DFT results

According to PBEsol ΔSCF on r2SCAN+rVV10 geometries, a C atom (in CH3; bonded to 3 H, and to Si of the surface) of reacted InMe3 (split into C2H6In (on N) and CH3 (on Si)) on amorphous Si3N4 surface with 4.3 NH2 and 4.3 NH groups per nm² (at a coverage of 0.86/nm²) (remark: not checked against measurements; one small patch, and a learned potential made the glass; the surface is metastable, as it has a lower form; other products may be lower) has a C 1s binding energy shift with respect to C bound to 3 H and one In in gaseous trimethylindium of -1.16 eV.
According to RPBE//r2SCAN+rVV10, H2 adsorbed on clean (100) facet of Cu (slab cell with a surface area of 1.01 nm²) (remark: not checked against measurements) has an adsorption energy of the intact molecule, negative when bound of 0.26 eV.
At the hybrid DFT (HSE06) level, O on N's site next to interstitial H in Si2N2O (Cmc21) (charge +1, spin 1/2, about C1 symmetry, nucleus: N with 3 Si at 1.69 to 1.75 Å, 2.53 Å from the atom with the most spin) (remark: this charge is never the stable one) shows an isotropic part of the nitrogen-14 hyperfine tensor of 7.04 MHz, an axial part b of the ¹⁴N hyperfine interaction (A∥ = a_iso + 2b) of 1.99 MHz, a ¹⁴N nuclear quadrupole coupling constant of -2.31 MHz, a nuclear quadrupole coupling asymmetry η of 0.16, a local spin population from Voronoi analysis of 0.032 electrons and a s-orbital spin population in the atom's PAW sphere of 0.003 electrons.
At the ωB97M(2)//PBE0-D3(BJ) level, the gas-phase reaction BiI3 → BiI2 + I (remark: not checked against measurements) shows a bond dissociation enthalpy, ΔH_298 of 182.7 kJ mol⁻¹.
According to ωB97X-D3(BJ), gaseous Si(O)Me2⁺ (doublet, cation of: dimethyloxosilicon) has an energy of zero-point vibrations of 2.065 eV.
According to B3LYP-D4/C-PCM, the intermediate in the aqueous cleavage of the Si-O bond of Si(OSi(OH)3)2F-OSi(OH)3 (a cluster model of SiO2) by OH⁻ (3 further explicit waters, etchant at 1 mol/L, associative path; at this point: adduct) has a Si–O distance to the leaving group of 1.724 Å.
According to DFT (r2SCAN), the point defect C_O in monoclinic HfO2 (P21/c) (charge state -2, 4-fold coordinated O site, C1 symmetry) has an average C–Hf bond length over 4 bonds to the defect C of 2.117 Å and a total magnetic moment (spin contribution) of 0 μB.
According to ωB97X-D3(BJ), gaseous InF3(C2H4)⁻ (doublet, anion of: (ethylene)trifluoroindium) has an In–F distance (center to ligand) of 2.007 Å, a shortest central atom–ligand distance d(In–C) of 2.202 Å, a max. central atom-ligand distance d(In-C) of 3.018 Å, a smallest C2H4-In-F angle of 104 degrees, a largest C2H4-In-F angle of 128 degrees and a ∠F–In–F of 106 deg.
At the ωB97X-D3(BJ) level, gaseous CoO (name: cobalt monoxide) shows a Hirshfeld charge on Co of 0.37 e, a Hirshfeld charge on O of -0.37 e, an integrated spin density on the Co atom (Hirshfeld partitioning) of 2.25 and an integrated spin density on the O atom (Hirshfeld partitioning) of 0.76.
At the PBE0-D3(BJ)//ωB97X-D3(BJ) level, the gas-phase reaction WO2Cl2 + CH3OH → WO2(CH3O)Cl + HCl (remark: the same calculation in ωB97M-V missed its lab check on transition metals' reaction enthalpies) shows a ΔH_rxn at 298 K of 1.6 kJ mol⁻¹.
According to CCSD(T)//ωB97X-D3(BJ), the gas-phase dissociative ionization e⁻ + GaEtCl → GaEt + Cl⁺ + 2 e⁻ (remark: not checked against measurements) has a thermodynamic energy threshold E_thr at 0 K of 15.85 eV.
According to r2SCAN+rVV10, a short-circuited SrRuO3/BaTiO3/SrRuO3 (001) capacitor with a tetragonal P4mm film and SrO-terminated electrodes (21 cation planes thick, ending in TiO2, cubic perovskite SrRuO3 strained to fit the film, abrupt single-domain model, at the interface that the polarization points away from) (remark: not checked against measurements) has a vertical distance between the outermost film cations and the electrode's surface plane of 1.96 Å, a Δz_buckling (first electrode layer) of 0.07 Å, a total Bader charge in the interface-side half of the electrode slab of 1.69 e/nm², an average Bader charge per O atom in the film's outermost O layer of -1.31 e and a maximum protrusion of film oxygen beyond the film's outermost cations of 0.11 Å.
At the hybrid DFT (HSE06) level, O substitutional at the S site of freestanding single-layer GaS (remark: not checked against measurements) shows a neutral-defect formation energy versus O2(g) and α-S of -1.14 eV.
According to transition-state theory on RPBE with r2SCAN+rVV10's prefactor, an isolated S adatom on Mo(110) (remark: the same calculation in r2SCAN+rVV10 missed its lab check on barriers) has a hopping rate per path in the easiest direction at 25 °C of 170 s⁻¹, a hopping rate per path in the easiest direction at 100 °C of 18000 s⁻¹, a hopping rate per path in the easiest direction at 250 °C of 3.7e+06 s⁻¹ and a hopping rate per path in the easiest direction at 400 °C of 7e+07 s⁻¹.
According to LAK on r2SCAN geometries, an In atom (neighbours O at 2.08, 2.11, 2.18, 2.18 and 2.49 Å; nearest metal Ga at 3.20 Å; 5.49 Å from the defect) at an O vacancy (charge +1; the missing O was bonded to 1 In and 2 Ga; nearest metals Ga at 1.8 Å, In at 2.1 Å, Ga at 2.6 Å, Ga at 3.4 Å and Ga at 3.7 Å) in amorphous In-Ga-Zn oxide (In:Ga:Zn = 2:3:1) (remark: a learned potential made the glass; this form is never the stable one in HSE06) has a s-orbital spin population in the atom's PAW sphere of 0.002 electrons, a l = 1 projected spin population in the atom's PAW augmentation sphere of 0.001 electrons and a d-orbital spin population in the atom's PAW sphere of 0.000 electrons.
At the LAK on r2SCAN geometries level, a Zn atom (bonded to 4 O at 1.92 to 2.20 Å) in low-density amorphous InGaZnO4 (5.24 g/cm³) (no defects, quench #8) (remark: such values missed their lab check; a learned potential made the glass) shows a ⁶⁷Zn C_Q of 38.5 MHz.
At the RPBE//rev-vdW-DF2 level, the reaction N2H4* + Cl* → NH2NH* + HCl* on Mo/N-terminated β-Mo2N(001) (remark: a lower minimum lies just before the saddle; no saddle, and the path may rise further) shows an energy of the highest point on the proposed path relative to the reactants adsorbed separately of 1.38 eV.
At the harmonic transition-state theory on RPBE//rev-vdW-DF2 level, the reaction Al(C2H5)* → Al* + C2H5* on Al-terminated θ-CuAl2(001) shows a log10 k_fwd (s⁻¹) at 200 °C of 7.5, a log10 k_fwd (s⁻¹) at 300 °C of 8.3, a log10 k_fwd (s⁻¹) at 400 °C of 8.8 and a log10 of the reverse rate constant in s⁻¹ at 300 °C, per site at unit coverages of 7.2.
At the HISS level, an O vacancy near the interface of amorphous Al2O3 on bixbyite In2O3(001) (4.7 Å into the bixbyite In2O3 from interface 1, at a site bonded to 4 In) (remark: one site in one model; shallow levels aren't counted) shows an energetically favoured defect charge with the Fermi level at the VB edge of bixbyite-type In2O3 of 2 e and a stable charge state with the Fermi level at the conduction band minimum of bixbyite In2O3 of 0.00 e.
According to r2SCAN+rVV10, the etch step (*Si)SiF3 + H2O(g) → *SiH + SiF3(OH)(g) (H2O breaking the last Si-Si back bond; once the site has reacted with 2 HF) on Si(100) 2×1 with both atoms of every dimer bearing one H (A = 1.18 nm² per surface cell) has a bond distance of the new Si–H bond in the final state of 1.48 Å.
According to transition-state theory on ωB97M-V//PBE0-D3(BJ), the gas-phase reaction Rh(hfac)(chd) + H2 → RhH(chd) + Hhfac (chd: 1,3-cyclohexadiene, hfac: hexafluoroacetylacetonato) (remark: not checked against measurements; the saddle lies below the separated products; oxidative addition wasn't searched) has a log10 of the pseudo-first-order rate coefficient (s⁻¹) at 200 °C under 100 Pa of the co-reactant of -10.3, a log10 of the pseudo-first-order rate coefficient (s⁻¹) at 300 °C under 100 Pa of the co-reactant of -6.6 and a log10 of the pseudo-first-order rate coefficient (s⁻¹) at 400 °C under 100 Pa of the co-reactant of -4.0.
At the rev-vdW-DF2 level, the conversion of surface-bound SiCl3N(C(CH3)(NCH(CH3)2))(CH(CH3)2) to surface-bound SiCl2N(C(CH3)(NCH(CH3)2))(CH(CH3)2) plus one chlorine adatom on the cobalt/silicon-terminated (100) face of CoSi (remark: this method missed its lab check; a lower, chelated state may have been missed) shows an activation barrier relative to the adsorbed reactant of 0.49 eV.
According to r2SCAN+rVV10, AlN (wurtzite), Zr content 6.25% of cation sites, compensating cation vacancies 2.08% of cation sites (zero stress, one Al44Zr3N48 special quasirandom structure (SQS)) has an effective number of nearest neighbors of Al of 4.0, an average bond length lav of Al of 1.892 Å, an effective number of nearest neighbors of Zr of 3.9, an average bond length lav of Zr of 2.055 Å, an effective number of nearest neighbors of N of 3.9 and an average bond length lav of N of 1.898 Å.
At the HSE06 on r2SCAN geometries level, crystalline InGaZnO4 (R3m) at a substitutional Lu doping level of 3.1×10²¹/cm³ (Zn-site fraction 25%) (gallium and zinc occupying different crystal layers, neutral dopant superlattice, r2SCAN cell parameters of the undoped host, SOC excluded) (remark: this method missed its lab check) shows a calculated energy gap change of the dopant-free host with an equal number of excess electrons in a homogeneous neutralizing background of -0.244 eV, an increase in the optical gap ΔEg,opt (undoped host, equal electron density in jellium) of 1.878 eV, an optical effective mass m*_opt of the dopant-free host with as many extra electrons and a uniform neutralizing background of 0.610 m₀ and a Drude plasma frequency of the pristine host with the same electron concentration and a uniform compensating background of 2.63 eV.